## monoclinic HfO2, Tc dopant on a Hf site, total magnetic moment 0 μB for q = -3 and 1 μB for q = -4, metastable configuration at q = -3
r²SCAN results
remark: one charge is never the lowest (negative U); a lower electronic state was found; such values missed their lab check
E(q = -3, R<sub>eq</sub> of q = -4) − E(q = -3, R<sub>eq</sub> of q = -3): 0.95 eV
Huang-Rhys parameter for charge state -3, from the relaxed geometry of charge state -4: 30
effective phonon energy ħΩ in charge state -3, along the -3/-4 configuration coordinate: 25 meV
E(q = -4, R<sub>eq</sub> of q = -3) − E(q = -4, R<sub>eq</sub> of q = -4): 0.99 eV
Huang-Rhys parameter for charge state -4, from the relaxed geometry of charge state -3: 31
effective phonon energy ħΩ in charge state -4, along the -3/-4 configuration coordinate: 26 meV